Calculated properties

## Ru(0001) (bare) versus SiOCH, represented by methylated amorphous SiO2 with 2.8 Si–CH3 and 1.4 OH per nm², initial uptake of tricarbonyl(trimethylenemethane)ruthenium after the inhibitor aniline (100 Pa; a layer with a one-molecule gap in each cell wherever it stays), precursor at 10 Pa
transition-state theory on r2SCAN+rVV10 (no better than guessing on published processes) results
remark: this method missed its lab check on sticking probabilities; first steps on ideal surfaces, not a film's selectivity; one patch of a glass that a learned potential made; the limits are for a further step that takes 1 s or no time; the slab may have a lower form; this approach missed its lab check on selectivity; uptake on Ru(0001) may be too high; uptake on SiOCH is rough
lower limit of log10 of the uptake rate on Ru(0001) over that on SiOCH (250 °C): 9.7
lower limit of log10 of the uptake rate on Ru(0001) over that on SiOCH (350 °C): 8.9
upper limit of log10 of the uptake rate on Ru(0001) over that on SiOCH (250 °C): 11.1
upper limit of log10 of the uptake rate on Ru(0001) over that on SiOCH (350 °C): 12.2